Simulation summary

Compound, Symmetry, Theory, Remark, Excess enthalpy over a mechanical mixture of P3121 LaGaN2 and P3121 YGaN2 [meV atom⁻¹]
LaY2Ga3N6, C2, LAK, doubtful: it includes the strain energy of another functional's geometry, -3.345